crystal	space group	system	method	result
magnesium tin nitride	I-42d	-	PET-OMAD-S (machine-learned potential)	lowest zone-center optical phonon frequency (negative if imaginary) 159.4 cm^-1
PdNi2Ge4	R-3m	(0001) plane strained biaxially by +4.5%, remaining dimensions unchanged	PBEsol	lowest zone-center optical phonon frequency (negative if imaginary) 53.91 cm^-1
Rh7Sn	Fm-3m	-	PBEsol	lowest zone-center optical phonon frequency (negative if imaginary) 106.1 cm^-1; EPC constant λ 0.345; electron mean free path (EMFP) at room temperature 6.577 nm
In2AlGaAs2Sb2	Pm	-3% biaxial strain in the (001) plane	r2SCAN	lowest zone-center optical phonon frequency (negative if imaginary) 41.94 cm^-1